Crystal, Method, Remark, log10 k_HPL at 100 °C (k in cm³/molecule/s), log10 k_HPL at 200 °C (k in cm³/molecule/s), log10 k_HPL at 300 °C (k in cm³/molecule/s), log10 k_HPL at 400 °C (k in cm³/molecule/s)
oxidative addition reaction RhCl(PF3)2 + H2O → RhH(OH)Cl(PF3)2 in the gas phase, transition-state theory with Eckart tunneling on PW6B95-D3(BJ)//ωB97X-D3(BJ), the same calculation in ωB97M-V missed its lab check on rates; may be far slower at low pressure, -24.4, -22.1, -20.6, -19.5
the gas-phase ligand exchange RhCl(CO)2 + Si2H6 → RhH(CO)2 + SiH3SiH2Cl, transition-state theory with Eckart tunneling on CCSD(T)//ωB97X-D3(BJ), "not checked against measurements; one step's saddle wasn't found in DFT; overstated, as the saddle lies below the reactants; the pair may be trapped as a complex; its basis overbinds saddles with such heavy atoms, so the barrier is probably too low", -9.5, -9.7, -10.3, -10.9